| crystal | space group | theory | remark | Debye temperature ΘD from the average sound velocity [K] |
|---|---|---|---|---|
| Ti4Pt4Sn3Si | Pmm2 | PBEsol | - | 317.2 |
| hexagonal NaCsSe | #187 | PBEsol | - | 158.9 |
| orthorhombic VW3 | #63 | PBEsol | - | 373.8 |
| hexagonal CuNiMo | #187 | PBEsol | - | 484.0 |
| rhombohedral GaSc2C | #160 | PBEsol | - | 404.3 |
| tetragonal CaS2 | #140 | r²SCAN | - | 446.0 |
| tetragonal ZnAuZrHf | #99 | PBEsol | - | 192.1 |
| rhombohedral Mg3CdSTe3 | #160 | PBEsol | - | 193.6 |
| tetragonal ZnNbSc2 | #123 | PBEsol | - | 339.0 |
| orthorhombic Ag2AsS3 | #44 | HSE06 | doubtful: it relaxed to a cell whose proportions differ from the given one's by over 8% | 220.6 |
| Rb2TiCl4Br2 | I4/mmm | PBEsol | - | 154.8 |
| tetragonal NiTa | #129 | HSE06 | - | 363.5 |